DFT results

crystal & symmetry & case & theory & remark & principal ¹⁷⁷Hf hyperfine value (smallest in size) [MHz] & principal ¹⁷⁷Hf hyperfine value (middle in size) [MHz] & principal ¹⁷⁷Hf hyperfine value (largest in size) [MHz] \\
\hline
ZrHfO$_4$ & Pc, no. 7 & Al$_{\mathrm{Hf}}$-Ti$_{\mathrm{Hf}}$ pair, polar orthorhombic phase, Hf and Zr in alternate (001) planes, charge 0, spin 1/2, about C1 symmetry, nucleus: Hf with 7 O at 2.05 to 2.30 Å, 3.61 Å from the atom with the most spin & HSE06 & a lower, rearranged state exists; the isotropic part lacks core polarization & -6.46 & -7.62 & -7.66 \\